When Li2PbSn in P4/mmm (-3% [110] uniaxial strain) is calculated with vdW-DF-cx (remark: doubtful), the energy relative to the unstrained cell is 2.688 meV/atom.
When KNb4O5F in P4/mmm is calculated with r2SCAN meta-GGA, the formation energy is -2.59 eV per atom.
When alpha-Li3Sb (at 1.5 GPa) is calculated with DFT (PBEsol), the change in volume is -4.513 %.
We ran TPSS on Ag4Pd in Ccce (constrained to the Ag4In lattice) and found that its density of states within about 0.2 eV of the Fermi level is 0.310 states/eV per atom.